First-principles data

At the rev-vdW-DF2 level, the band of the bend of OH bonded to Hf and Si (the lower in wavenumber of 2 such; one mode per cell) at the reacting site after the step O-H* + HfCl4 → O-HfCl3* + HCl on α-quartz SiO2(10-10) with 7.6 vicinal silanols per nm² (1.3 nm² cell) (remark: not checked against measurements; the product may have lower forms) shows an infrared band strength per cell for out-of-plane polarisation of 0.1 km/mol. At the r2SCAN level, Si on In's site next to interstitial H in CuAu-I ordered InGaAs2 (P-4m2) (In and Ga in alternate (001) planes (the real alloy is mostly random), charge 0, Cs symmetry, local vibrational mode: the highest of 5, mainly a stretch of Si-H) shows a Δω_harm (H→D at the defect) of -546.0 cm⁻¹, a ratio of harmonic wavenumbers before and after replacing the H atom in the defect with deuterium of 1.394 and a change in harmonic wavenumber when the defect's silicon-28 atom is replaced by silicon-30 of -1.9 cm⁻¹. At the HSE06-D3//r2SCAN+rVV10 level, CoCp2 adsorbed on bare monoclinic HfO2(001) (non-dissociative adsorption, θ = 0.95 nm⁻²) (remark: not checked against measurements; partly dissociated, with a bond stretched by over 18%; the surface is metastable, as it has a lower form; a bond of the surface opens) shows an adsorption energy (negative if bound) of -1.31 eV. At the DD-PBE0 on HSE06 geometries level, a Cu-for-Ga substitution (Cu_Ga) in zinc-blende gallium(III) phosphide (F-43m, no. 216) (charge -1, spin 1/2, about C1 symmetry, nucleus: P with 1 Cu at 2.30 Å and 3 Ga at 2.34 to 2.36 Å, 2.3 Å from the atom with the most spin) shows a Voronoi atomic spin population ρ of 0.202 electrons. According to RPBE, chlorine impurity diffusion along the Σ7 [-111](321) STGB of FCC iridium (remark: the same calculation in r2SCAN missed its lab check) has an E_segr vs the solute in its ground-state site in bulk Ir (<0 = bound) of -1.97 eV. According to HSE06, the H-Zr pair (H_i–Zr_La) in hexagonal lanthana (P-3m1, no. 164) (most stable geometry for each charge state) (remark: not checked against measurements) has a lowest eigenvalue of the elastic dipole tensor in charge state +2, with the Fermi level at the VBM (positive for lattice expansion) of -3.0 eV, an intermediate principal value of the elastic dipole tensor (positive = expansive) for charge state +2, Fermi level at the VBM of 0.4 eV and a highest principal component of the elastic dipole tensor, P_max (charge state +2, Fermi level at the valence band maximum, positive for expansion of the host) of 5.2 eV. According to r2SCAN with semicore states, an O atom (bonded to 4 Ga at 1.92 to 2.09 Å) in Ga2O3 in the amorphous state (defect-free, melt-quenched sample 5) (remark: such values missed their lab check; a learned potential made the glass) has a NQCC C_Q for ¹⁷O of -1.33 MHz. At the binary-encounter-Bethe (BEB) theory on G0W0 levels//ωB97X-D3(BJ) level, gaseous BiBr3 (name: bismuth tribromide) (remark: not checked against measurements) shows a ⟨σ_ion v⟩ for Maxwellian electrons at kT_e = 2 eV of 6.8e-16 m³/s, a ⟨σ_ion v⟩ for Maxwellian electrons at kT_e = 3 eV of 5.5e-15 m³/s, a ⟨σ_ion v⟩ for Maxwellian electrons at kT_e = 5 eV of 3.3e-14 m³/s and a ⟨σ_ion v⟩ for Maxwellian electrons at kT_e = 10 eV of 1.5e-13 m³/s. According to HISS, interstitial O near the interface of monoclinic HfO2(001) on amorphous SiO2 (0.3 Å into the monoclinic HfO2 from interface 2, bonded to 2 O at charge +2, bonded to 2 Hf + 1 Si at charge -2) (remark: one site in one model; the same calculation in HSE06 missed its lab check) has a Fermi level above the monoclinic HfO2 VBM at which charge states 0 and -2 have equal formation energy of 3.11 eV. At the HISS + one-dimensional multiphonon theory with HSE06 coupling level, interstitial Ta in alpha-Al2O3 (R-3c) (net spin 2 μB at charge -1 and 1 μB at charge -2, in a metastable form at charge -1) (remark: one charge is never the lowest (negative U); such values missed their lab check badly, and real capture can be far faster) shows a direct MPE electron capture cross section at 300 K (initial charge -1) of 1.7e-21 cm². At the harmonic transition-state theory on RPBE//rev-vdW-DF2 level, the reaction SiH2I2* → SiH2I* + I* on Si-terminated IrSi(011) (axes b < a < c) precovered with 4.4 PF3 per nm² (slab area 1.57 × 10⁻¹⁴ cm² per cell) shows a log10 of the reactive sticking coefficient at 300 °C, neglecting site blocking by the layer of -30.3. At the r2SCAN molecular dynamics level, one impact of a neutral 75 eV Ar atom on Ru(0001) without adsorbates (incident along the normal, aimed at a point 0.1 Å from the middle of the widest gap between the top atoms, trajectory axis 1.46 Å from a surface-top Ru and 1.58 Å from another surface-top Ru, slab temperature 0 K, at maximum force on the projectile) (remark: one trajectory, not a mean) shows an instantaneous force on the projectile of 135.5 eV/Å, a separation between the projectile and its nearest Ru neighbour of 1.29 angstrom, a height of the topmost host atom minus that of the projectile of 0.91 angstrom and an E_kin of the projectile of 2.81 eV. According to HSE06, the Y-N pair (Y_Ti–N_O) in anatase titania (I4_1/amd, no. 141) (most stable geometry for each charge state) (remark: the pair may not be bound; not checked against measurements) has a lowest eigenvalue of the elastic dipole tensor in charge state -2, with the Fermi level at the VBM (positive for lattice expansion) of 20.7 eV, an intermediate principal value of the elastic dipole tensor (positive = expansive) for charge state -2, Fermi level at the VBM of 26.6 eV and a highest principal component of the elastic dipole tensor, P_max (charge state -2, Fermi level at the valence band maximum, positive for expansion of the host) of 29.5 eV. According to r2SCAN with semicore states, an O atom (bonded to 3 In at 2.08 to 2.10 Å) in amorphous multicomponent oxide with In, Ga and Zn cations in a mole ratio of 5:1:3 (defect-free, melt-quenched sample 6) (remark: such values missed their lab check; a learned potential made the glass) has a NQCC C_Q for ¹⁷O of 4.15 MHz. According to PBEsol on r2SCAN+rVV10 geometries, the anatase polymorph of TiO2 with 2 Y and 1 W incorporated substitutionally at Ti sites for every 16 formula units (stress-free P1 structure, lowest-energy arrangement identified, parent anatase axes, a ≤ b) (remark: this method missed its lab check) has an ε_∞ along a of 6.20, an electronic dielectric constant ε_∞ along b of 6.00 and an optical permittivity ε_∞ along c of 5.55. At the r2SCAN level, a Ga atom (bonded to 4 O; 2.80 Å from the defect) at an O vacancy holding two H (charge 0; as two H on metals; the missing O was bonded to 1 Ga and 3 Zn; nearest metals Ga at 1.6 Å, Zn at 2.1 Å, Zn at 2.2 Å, Zn at 3.0 Å and Zn at 3.5 Å) in gallium zinc oxide (amorphous, 1 Ga per 5 Zn) (remark: not checked against measurements; a learned potential made the glass; includes a lasting rearrangement of the glass; with the core hole its sign may differ) shows an initial-state Ga 1s core-level binding energy shift relative to the Ga average in the defect-free film of -0.20 eV and a Ga 1s BE shift (initial state only, same atom, defective minus pristine) of -0.05 eV.